First-principles data

## Hg$_2$GaTe$_3$I [Pmn2$_1$]
r2SCAN+rVV10 results
shear modulus of elasticity: 10 GPa
tensile modulus: 26 GPa

## Pr$_4$Cu$_4$O$_{11}$ [P2/m]
r2SCAN+U results
remark: 4f moments left out
maximum on-site magnetic moment: 0.82 Bohr magnetons
magnetic polarization J: 0.00 T
energy of the lowest non-ferromagnetic order relative to the ferromagnetic state: -152.8 meV per magnetic atom

## ScHO [F-43m]
DFT-HSE06 results
average volume per atom: 10 Å³/atom

## Ni$_3$GaAlGe [P$\bar{6}$m2]
DFT-PBEsol results
average volume per atom: 14 Å³/atom

## ZnSiO3 [P21]
DFT-r2SCAN results
hydrostatic piezoelectric coefficient d$_h$: 1.6 pC/N
minimum principal strain per unit electric field along the polar axis: -4.9 pC/N
maximum shear piezoelectric coefficient: 11.2 pC/N
max. thickness-shear k²: 7.8 %
sensor FOM (clamped thin film): 10.1 GV/m

## rhombohedral F6NOSb [#146]
the Bethe-Salpeter equation for an X-ray absorption spectrum (on r2SCAN's bands) results
BSE absorption cross-section at the first O K-edge peak: 10.55 Mb

## Cs$_2$Hf$_6$O$_{13}$ [C2/m], temperature: 300
Boltzmann equation in r2SCAN results
average lattice thermal conductivity at 300 K from the Boltzmann transport equation with r2SCAN: 4.78 W m-1 K-1
lowest directional κ$_L$ at 300 K (r2SCAN): 2.60 W m-1 K-1
r2SCAN anisotropy ratio (max/min) of the lattice thermal conductivity κ$_L$ at 300 K: 2.7
mode-averaged phonon linewidth normalized by frequency at 300 K with the r2SCAN meta-GGA: 1.6 %
off-diagonal share of the lattice thermal conductivity at 300 K from r2SCAN Boltzmann transport: 6.14 %

## FeO [Ama2]
r2SCAN+U results
shear modulus of elasticity: 32 GPa
tensile modulus: 89 GPa
observed: FeO (cubic, Fm-3m): shear modulus 46.8 GPa (single crystal, isotropic average from single-crystal constants, nonstoichiometric wüstite, zero-pressure value of linear fit, GHz ultrasonic interferometry)

## Ag$_4$PbP$_{12}$ [P2$_1$/c]
DFT-r2SCAN results
shear modulus of elasticity: 28 GPa
tensile modulus: 72 GPa

## In$_4$ON$_3$ [P$\bar{4}$3m]
r2SCAN+rVV10 results
magnetic moment per atom: 0.0 Bohr magnetons per atom

## KNa$_2$PO$_4$ [Pna2$_1$]
DFT-r2SCAN results
maximum electromechanical coupling coefficient k_t²: 2.4 %
maximum longitudinal piezoelectric strain coefficient: 15.7 pC/N
largest e$_{33}$ over all crystal orientations: 0.31 C m⁻²
maximum effective transverse piezoelectric coefficient e$_{31}$,f: 0.59 C m⁻²
maximum longitudinal piezoelectric voltage coefficient: 221.0 mV m/N
maximum energy harvesting figure of merit e$_{31}$,f²/ε: 5.2 GPa

## Mg$_2$ZnO$_3$ [P$\bar{3}$m1]
DFT-HSE06 results
magnetic moment per atom: 0.0 Bohr magnetons per atom

## Rh$_3$Bi$_2$ [R$\bar{3}$m]
DFT-r2SCAN results
bulk elastic modulus: 131 GPa

## Hg$_4$MoO$_5$ [P2/c]
r2SCAN+rVV10 results
remark: without LO-TO splitting
highest-frequency Γ mode without LO–TO splitting: 911 cm⁻¹

## Mo$_2$O$_3$ [R$\bar{3}$c]
DFT-HSE06 results
magnetic moment per atom: 0.0 Bohr magnetons per atom

## ordered Na$_{1.5}$Li$_{1.5}$As [P2$_1$/m]
DFT-HSE06 results
calculated bandgap energy: 1.3 eV

## Hf$_2$Nb$_2$C$_3$ [C2/m]
the Boltzmann equation for a metal (r2SCAN, scaled by Ziman's formula, with PBEsol's spin-orbit correction) results
phonon contribution to the resistivity at 77 K from Ziman's formula with the r2SCAN functional and any spin-orbit coupling (SOC) correction: 2.21 μΩ cm

## TlPb$_2$BiAsF$_5$ [P3m1]
rev-vdW-DF2 results
average volume per atom: 22 Å³/atom

## Ag$_3$Sn$_5$P$_6$ [I$\bar{4}$3m]
DFT-r2SCAN results
average volume per atom: 23 Å³/atom

## Gd$_2$CF$_2$ [P$\bar{3}$m1]
DFT-r2SCAN results
maximum on-site magnetic moment: 6.92 Bohr magnetons
magnetic polarization J: 0.00 T
energy of the lowest non-ferromagnetic order relative to the ferromagnetic state: -4 meV per magnetic atom

## Fe$_4$NiRh [P3m1]
G0W0 from PBEsol results
PBEsol+G0W0 quasiparticle lifetime of electrons 2 eV above the Fermi level: 2.5 fs
electron IMFP at 2 eV from PBEsol-based G0W0: 0.9 nm
electron IMFP at 5 eV from PBEsol-based G0W0: 1.1 nm
G0W0/PBEsol hot-hole lifetime at 2 eV: 3.2 fs
inelastic mean free path λ$_h$ for holes at 2 eV from one-shot GW with a PBEsol starting point: 0.4 nm
majority-to-minority electron IMFP ratio λ↑/λ↓ at 2 eV from G₀W₀ with a PBEsol starting point: 31.5

## spinel MnFe$_2$O$_4$ [Fd$\bar{3}$m], temperature: 300, grain: 50
r2SCAN+U results
relative weight of four-phonon processes in the scattering of heat-conducting phonons at 300 K (r2SCAN+U Boltzmann transport): 4.5 %
thermal-conductivity-weighted median phonon mean free path Λ$_{50}$ at 300 K (Boltzmann transport, r2SCAN with Hubbard U): 119.0 nm
fraction of bulk lattice thermal conductivity retained at a grain size of 50 nm (300 K, r2SCAN+U): 36 %

## LuZn$_3$Hf$_3$F$_{21}$ [P42$_1$2]
PBE0 results
ε$_{inf}$: 1.98
frequency of the lowest-lying optic mode at the zone centre: 13 cm⁻¹
highest zone-centre phonon wavenumber with the longitudinal-optical (LO) correction: 663 cm⁻¹

## Bi$_2$FeAlO$_6$ [Pc]
r2SCAN+U results
shear modulus of elasticity: 49.7 GPa
tensile modulus: 130 GPa